Within HSE06 hybrid DFT, the O_{i}–Ti_{Ga} pair in β-gallium oxide (C2/m) (lowest formation energy configuration for each q) (remark: not checked against measurements) is found to have a formation enthalpy change ΔH_f of the defect (q = -1, E_F = E_VBM) at -1.5% hydrostatic volumetric strain of 210 meV, a formation enthalpy change ΔH_f of the defect (q = -1, E_F = E_VBM) at +1.5% hydrostatic volumetric strain of -205 meV, a formation energy at +2% (001) biaxial strain relative to the unstrained crystal, charge state -1, Fermi level at the valence band maximum of -500 meV, a formation energy change ΔE_form at the VBM for defect charge -1 (uniaxial stress ∥ [100], -1% strain) of 22 meV and a formation energy change ΔE_form at the VBM for defect charge -1 (uniaxial stress ∥ [100], +1% strain) of -24 meV. The H_{i}–F_{O} pair in monoclinic hafnium oxide (P21/c) (lowest formation energy configuration for each q) was studied in HSE06 hybrid DFT (remark: not checked against measurements), where its ΔE^f (q = 0, hydrostatic, ΔV/V_0 = -1.5%) equals 28 meV, its ΔE^f (q = 0, hydrostatic, ΔV/V_0 = +1.5%) equals -27 meV, its ΔE_form (+2% biaxial strain, (001) plane, q = 0) equals -113 meV, its change in defect formation energy at -1% strain under uniaxial stress along [100], charge state 0 equals 26 meV and its change in defect formation energy at +1% strain under uniaxial stress along [100], charge state 0 equals -28 meV. The H_{i}–V_{O} pair in alpha-alumina (lowest formation energy configuration for each q) was studied in HSE06 hybrid DFT (remark: not checked against measurements), where its formation enthalpy change ΔH_f of the defect (q = -1, E_F = E_VBM) at -1.5% hydrostatic volumetric strain equals 105 meV, its formation enthalpy change ΔH_f of the defect (q = -1, E_F = E_VBM) at +1.5% hydrostatic volumetric strain equals -116 meV, its formation energy at -2% (001) biaxial strain relative to the unstrained crystal, charge state -1, Fermi level at the valence band maximum equals 314 meV, its formation energy at +2% (001) biaxial strain relative to the unstrained crystal, charge state -1, Fermi level at the valence band maximum equals -586 meV, its E_form(ε = -1%) − E_form(ε = 0), uniaxial σ ∥ [100], q = -1, E_F = E_V, lowest-energy orientation equals -29 meV and its E_form(ε = +1%) − E_form(ε = 0), uniaxial σ ∥ [100], q = -1, E_F = E_V, lowest-energy orientation equals -168 meV. The point defect Cu_{Ga} in zinc-blende gallium phosphide (lowest formation energy configuration for each q) was studied in HSE06 hybrid DFT (remark: not checked against measurements), where its formation enthalpy change ΔH_f of the defect (q = -1, E_F = E_VBM) at -1.5% hydrostatic volumetric strain equals -40 meV, its formation enthalpy change ΔH_f of the defect (q = -1, E_F = E_VBM) at +1.5% hydrostatic volumetric strain equals 37 meV, its change in defect formation energy at -2% biaxial strain in the (001) plane, most favorable orientation, charge state -1, Fermi level at the VBM equals -221 meV, its change in defect formation energy at +2% biaxial strain in the (001) plane, most favorable orientation, charge state -1, Fermi level at the VBM equals -208 meV, its E_form(ε = -1%) − E_form(ε = 0), uniaxial σ ∥ [110], q = -1, E_F = E_V, lowest-energy orientation equals -118 meV and its E_form(ε = +1%) − E_form(ε = 0), uniaxial σ ∥ [110], q = -1, E_F = E_V, lowest-energy orientation equals -51 meV. Within HSE06 hybrid DFT, the point defect Mn_{Al} in wurtzite aluminum nitride (lowest formation energy configuration for each q) (remark: not checked against measurements) is found to have a formation enthalpy change ΔH_f of the defect (q = +1, E_F = E_VBM) at -1.5% hydrostatic volumetric strain of 15 meV, a formation enthalpy change ΔH_f of the defect (q = +1, E_F = E_VBM) at +1.5% hydrostatic volumetric strain of -15 meV, a formation energy at -2% (001) biaxial strain relative to the unstrained crystal, charge state +1, Fermi level at the valence band maximum of -60 meV, a formation energy at +2% (001) biaxial strain relative to the unstrained crystal, charge state +1, Fermi level at the valence band maximum of 48 meV, an E_form(ε = -1%) − E_form(ε = 0), uniaxial σ ∥ [100], q = +1, E_F = E_V, lowest-energy orientation of -52 meV and an E_form(ε = +1%) − E_form(ε = 0), uniaxial σ ∥ [100], q = +1, E_F = E_V, lowest-energy orientation of -28 meV. Within HSE06 hybrid DFT, the point defect Mn_{Si} in silicon-I (lowest formation energy configuration for each q) is found to have a formation enthalpy change ΔH_f of the defect (q = -2, E_F = E_VBM) at -1.5% hydrostatic volumetric strain of 63 meV, a formation enthalpy change ΔH_f of the defect (q = -2, E_F = E_VBM) at +1.5% hydrostatic volumetric strain of -66 meV, an E_form(ε = -1%) − E_form(ε = 0), uniaxial σ ∥ [110], q = -2, E_F = E_V, lowest-energy orientation of -126 meV and an E_form(ε = +1%) − E_form(ε = 0), uniaxial σ ∥ [110], q = -2, E_F = E_V, lowest-energy orientation of -108 meV. Within HSE06 hybrid DFT, the point defect V_{O} in rutile tin dioxide (P42/mnm) (lowest formation energy configuration for each q) (remark: not checked against measurements) is found to have a formation enthalpy change ΔH_f of the defect (q = +2, E_F = E_VBM) at -1.5% hydrostatic volumetric strain of 22 meV, a formation enthalpy change ΔH_f of the defect (q = +2, E_F = E_VBM) at +1.5% hydrostatic volumetric strain of -35 meV, a formation energy at -2% (001) biaxial strain relative to the unstrained crystal, charge state +2, Fermi level at the valence band maximum of -101 meV, a formation energy at +2% (001) biaxial strain relative to the unstrained crystal, charge state +2, Fermi level at the valence band maximum of -4 meV, a formation energy change ΔE_form at the VBM for defect charge +2 (uniaxial stress ∥ [100], -1% strain) of -14 meV and a formation energy change ΔE_form at the VBM for defect charge +2 (uniaxial stress ∥ [100], +1% strain) of -1 meV. Within HSE06 hybrid DFT, the W_{Hf}–F_{O} pair in ordered Hf0.5Zr0.5O2 (Pc) (atomically ordered alloy, global-minimum geometry for each charge state q) (remark: the supercell may bias an open shell's anisotropy; not checked against measurements) is found to have a ΔE^f (q = 0, hydrostatic, ΔV/V_0 = -1.5%) of 70 meV, a ΔE^f (q = 0, hydrostatic, ΔV/V_0 = +1.5%) of -75 meV, a ΔE_form (-2% biaxial strain, (001) plane, q = 0) of 33 meV, a ΔE_form (+2% biaxial strain, (001) plane, q = 0) of -108 meV, a change in defect formation energy at -1% strain under uniaxial stress along [100], charge state 0 of 22 meV and a change in defect formation energy at +1% strain under uniaxial stress along [100], charge state 0 of -30 meV. Within HSE06 hybrid DFT, the point defect Zn_{Ga} in IGZO (P2/m) (ordered-cation model, ground-state structure for each q) (remark: not checked against measurements) is found to have a formation enthalpy change ΔH_f of the defect (q = -1, E_F = E_VBM) at -1.5% hydrostatic volumetric strain of 30 meV, a formation enthalpy change ΔH_f of the defect (q = -1, E_F = E_VBM) at +1.5% hydrostatic volumetric strain of -33 meV, a formation energy at -2% (001) biaxial strain relative to the unstrained crystal, charge state -1, Fermi level at the valence band maximum of 180 meV, a formation energy at +2% (001) biaxial strain relative to the unstrained crystal, charge state -1, Fermi level at the valence band maximum of -168 meV, a formation energy change ΔE_form at the VBM for defect charge -1 (uniaxial stress ∥ [100], -1% strain) of 11 meV and a formation energy change ΔE_form at the VBM for defect charge -1 (uniaxial stress ∥ [100], +1% strain) of -11 meV. The O_{i}–O_{i} pair in monoclinic zirconia (lowest formation energy configuration for each q) was studied in HSE06 hybrid DFT (remark: the supercell may bias an open shell's anisotropy; not checked against measurements), where its formation enthalpy change ΔH_f of the defect (q = +1, E_F = E_VBM) at -1.5% hydrostatic volumetric strain equals 171 meV, its formation enthalpy change ΔH_f of the defect (q = +1, E_F = E_VBM) at +1.5% hydrostatic volumetric strain equals -165 meV, its formation energy at -2% (001) biaxial strain relative to the unstrained crystal, charge state +1, Fermi level at the valence band maximum equals 180 meV, its formation energy at +2% (001) biaxial strain relative to the unstrained crystal, charge state +1, Fermi level at the valence band maximum equals -176 meV, its formation energy change ΔE_form at the VBM for defect charge +1 (uniaxial stress ∥ [100], -1% strain) equals 9 meV and its formation energy change ΔE_form at the VBM for defect charge +1 (uniaxial stress ∥ [100], +1% strain) equals -3 meV. Within DFT (PBEsol), the point defect Pt_{Ir} in fcc iridium (remark: this method missed its lab check) is found to have a change in defect formation energy at -1.5% volumetric strain under hydrostatic deformation of 34 meV, a change in defect formation energy at +1.5% volumetric strain under hydrostatic deformation of -34 meV, a formation energy relative to the unstrained crystal at -2% biaxial strain in the (111) plane of 58 meV, a formation energy relative to the unstrained crystal at +2% biaxial strain in the (111) plane of -77 meV, a formation energy relative to the unstrained crystal at -1% strain under [100] uniaxial stress of 9 meV and a formation energy relative to the unstrained crystal at +1% strain under [100] uniaxial stress of -11 meV. A vacancy of P in zinc-blende InP (F-43m) (in its lowest form at each charge) was studied in HSE06 hybrid DFT, where its formation enthalpy change ΔH_f of the defect (q = -1, E_F = E_VBM) at -1.5% hydrostatic volumetric strain equals -170 meV, its formation enthalpy change ΔH_f of the defect (q = -1, E_F = E_VBM) at +1.5% hydrostatic volumetric strain equals 149 meV, its change in defect formation energy at -2% biaxial strain in the (001) plane, most favorable orientation, charge state -1, Fermi level at the VBM equals -641 meV, its change in defect formation energy at +2% biaxial strain in the (001) plane, most favorable orientation, charge state -1, Fermi level at the VBM equals -103 meV, its E_form(ε = -1%) − E_form(ε = 0), uniaxial σ ∥ [110], q = -1, E_F = E_V, lowest-energy orientation equals -184 meV and its E_form(ε = +1%) − E_form(ε = 0), uniaxial σ ∥ [110], q = -1, E_F = E_V, lowest-energy orientation equals -27 meV.